Computed values

When NdYTe2 (R3m) is calculated with r2SCAN+rVV10, the energy of formation is -1.64 eV per atom.
When Cu2Se3Ti (C2/m) is calculated with DD-r2SCANH with spin-orbit coupling, the excess of the least direct gap over the band gap by DD-r2SCANH is 0.15 eV.